DFT results

| compound | space group | case | method | remark | result |
|---|---|---|---|---|---|
| isolated neutral Rh–W atom pair | - | lowest potential curve found, separated-atom asymptote set to zero | scalar-relativistic Hartree-Fock | not checked against measurements | interaction potential at an internuclear distance of 0.9 Å 385.8 eV; interaction potential at an internuclear distance of 1 Å 231.0 eV |
| HfO<sub>2</sub>-on-SiO<sub>2</sub> dielectric stack on the (001) surface of silicon | - | O atom (bonded to 1 Si at 1.64 Å and 1 Hf at 1.96 Å with an angle of 128°; 2.0 Å into the amorphous SiO2 from the SiO2/HfO2 interface nearest the channel's upper face) in a stack | DFT-HSE06 | one small model of the interface | q_O (IAO, ground state) -0.84 e |
| t-KNbO<sub>3</sub>(001) (space group P4mm) between Ir-terminated IrAl(001) electrodes in short circuit | - | 17-cation-layer film, NbO<sub>2</sub> termination, CsCl-structured IrAl strained to the film lattice, abrupt monodomain model, polarization pointing from the first layer to the last | r²SCAN+rVV10 | not checked against measurements; the electrode is strained by up to 6.1% | electronic density of states D(E<sub>F</sub>) in cation layer 1 0.31 per eV per cation; electronic density of states D(E<sub>F</sub>) in cation layer 2 0.0042 per eV per cation; electronic density of states D(E<sub>F</sub>) in cation layer 3 0.026 per eV per cation; electronic density of states D(E<sub>F</sub>) in cation layer 4 0.00048 per eV per cation; electronic density of states D(E<sub>F</sub>) in cation layer 5 0.0052 per eV per cation; electronic density of states D(E<sub>F</sub>) in cation layer 6 0.00013 per eV per cation |
| isolated neutral Si–V atom pair | - | lowest potential curve found, separated-atom asymptote set to zero | scalar-relativistic CCSD(T) | not checked against measurements | interaction potential at an internuclear distance of 1.6 Å 2.993 eV; interaction potential at an internuclear distance of 1.8 Å -0.077 eV; interaction potential at an internuclear distance of 2 Å -1.192 eV |
| Al-for-Hf substitution in a freestanding 1T-phase HfS<sub>2</sub> monolayer | - | - | r²SCAN+rVV10 | - | stable defect charge q (E<sub>F</sub> = midgap) -1 e |
| the gas-phase reaction Hf(CF3)Cl3 → HfCl3 + CF3 | - | - | a collision-limit estimate on PBE0-D3(BJ) | not checked against measurements | upper limit of log10 k∞ (k∞ in s⁻¹) at 200 °C -12.3; upper limit of log10 k∞ (k∞ in s⁻¹) at 300 °C -6.9; upper limit of log10 k∞ (k∞ in s⁻¹) at 400 °C -3.1 |
| clean TiN(100) | - | reaction Ru(EtCp)2 → C14H17Ru* + H* (by C-H scission, on the surface's metal atoms; Ru(EtCp)2 = bis(ethylcyclopentadienyl)ruthenium) at a full inhibitor layer of methanethiol (bound by MeSH → CH3S* + ½ H2; 6.2 per nm²), less one molecule per cell,, lateral cell area 1.78 nm², under 10 Pa of gas | transition-state theory on r²SCAN+rVV10 | not checked against measurements; a higher saddle may lie on the way; with estimated vibrations | Arrhenius activation energy E<sub>a</sub> with the adsorbed state as initial state, T = 250 °C 2.47 eV; log10(ν / s⁻¹) of the reaction out of the adsorbed state at 250 °C 13.5; log k (base 10, k in s⁻¹) for the surface reaction from the adsorbed state at 250 °C -10.4; log10 k<sub>r</sub> (reverse reaction, k<sub>r</sub> in s⁻¹) at 250 °C 7.0; log10 of the reactive uptake coefficient at 250 °C -23.2 |
| bare Ir(111) | - | Ru atom (in O3Ru; bonded to 3 O, and to Ir of the surface) of reacted RuO4 (split into O3Ru (on Ir) and O (on Ir)), coverage 0.98 per nm² | r²SCAN ΔSCF on r²SCAN+rVV10 geometries | not checked against measurements; other products may be lower; less sure for a transition metal in a compound | Ru 3d5/2 binding energy shift relative to Ru bonded to 4 O in gas-phase RuO<sub>4</sub>, with the work function of the adsorbate-free surface added -8.16 eV; initial-state Ru 3d5/2 binding energy shift (vs. Ru bound to 4 O in gaseous RuO<sub>4</sub>, work function of the adsorbate-free surface added) -3.84 eV; screening contribution to the Ru 3d5/2 binding energy shift with respect to Ru bound to 4 O in gaseous RuO<sub>4</sub>, with the work function of the adsorbate-free surface added -4.32 eV |
| Ru(10-10) with one Ru atom 0.7 Å below the surface replaced by Sb | - | structural relaxation displaces antimony from the site | rev-vdW-DF2 | - | height h of Sb above the top atoms of the bare surface 0.83 Å; off-centre displacement of the antimony atom 1.51 Å; nearest Sb–Ru separation 2.70 Å; Bader charge of the antimony atom 0.17 e; maximum host-atom displacement 0.04 Å |
| gaseous TaO2F | - | name: fluorodioxotantalum | ωB97M-V//ωB97X-D3(BJ) | - | O 2p character of the orbital vacated on vertical ionization 98 %; rms radius of the hole orbital for vertical ionization 1.6 Å |
| substrate-free ZrO<sub>2</sub> film 6 cation layers thick, cut parallel to the (010) plane of the monoclinic P21/c crystal | - | -1.5% equibiaxial strain, adsorbate-free | one-shot HSE06 on r²SCAN+rVV10 orbitals and geometries | not checked against measurements; the k-mesh can miss a band edge | mean ionization potential (IP) of the top and bottom surfaces 9.01 eV; E<sub>ea</sub> averaged over the two sides 3.79 eV; calculated energy band gap (counting any surface states) 5.2 eV |
| In-Ga-O in the amorphous phase (In:Ga at. ratio 1:1) | - | In atom (neighbours O at 2.09, 2.18, 2.19, 2.21, 2.22 and 2.42 Å; nearest metal Ga at 3.15 Å; 4.11 Å from the defect) at an O vacancy holding one H (charge 0; as H on metal; the missing O was bonded to 2 In and 1 Ga; nearest metals Ga at 1.8 Å, In at 2.3 Å, In at 2.6 Å, In at 3.7 Å and In at 3.7 Å) | LAK on r²SCAN geometries | a learned potential made the glass; it may ionize in a larger cell; this form is never the stable one in HSE06 | site-projected s spin magnetisation (PAW sphere) 0.004 electrons; atomic p spin population (PAW sphere) 0.002 electrons; l = 2 spin population in the atom's PAW augmentation sphere 0.000 electrons |
| gaseous YCl3 | - | name: yttrium trichloride | ωB97M-V without VV10//ωB97X-D3(BJ) | - | total dipole moment 0.01 D |
| CH<sub>3</sub>OH* + Br* → CH<sub>3</sub>O* + HBr* over Mo(110) at an Br precoverage of 5.3 per nm² | - | surface cell area 1.12 nm² | harmonic transition-state theory on rev-vdW-DF2 | this method missed its lab check on clean surfaces' barriers; the layer rearranges into a higher form than its reference, and a lower one may exist | common logarithm of the rate constant of the forward reaction in s⁻¹ per site, at 200 °C and unit coverages -0.2; common logarithm of the rate constant of the forward reaction in s⁻¹ per site, at 300 °C and unit coverages 2.0; common logarithm of the rate constant of the forward reaction in s⁻¹ per site, at 400 °C and unit coverages 3.6; log10 of the reverse rate constant in s⁻¹ at 300 °C, per site at unit coverages 7.9 |
| bulk wz-Al<sub>0.75</sub>Y<sub>0.25</sub>N | - | ordered alloy with zigzag chains of the rarer cation, stress-free | RPBE on r²SCAN+rVV10 geometries | not checked against measurements | calculated energy band gap 2.9 eV |
| zirconium silicide (ZrSi<sub>2</sub>) | Cmcm | V<sub>Si</sub>, Si site, Wyckoff 4c, nearest neighbor Si, d<sub>NN</sub> = 2.39 Å | r²SCAN + defect scattering theory | not checked against measurements; may not be converged with the cell's size | Δρ<sub>0</sub>,avg/c in the dilute limit 34.3 μΩ cm per at.%; specific residual resistivity along the a axis (dilute limit) 26.0 μΩ cm per at.%; Δρ<sub>0</sub>,b/c in the dilute limit 53.5 μΩ cm per at.%; Δρ<sub>0</sub>,c per at.% in the dilute limit 23.3 μΩ cm per at.% |